DFT results

When a recoiling As atom in GaAs in F-43m (bonded to 4 Ga, 144-atom cell at 0 K, kicked along [0.32 -0.48 1], 26° from pointing at a bonded neighbour, on a line that passes 1.1 Å from the Ga atom 2.2 Å ahead, one trajectory after a recoil of 17.2 eV) is calculated with r2SCAN molecular dynamics, the ΔE_pot at 677.38 fs (relative to the pristine crystal) is 10.55 eV and the ΔE_pot at 1012.48 fs (relative to the pristine crystal) is 8.54 eV.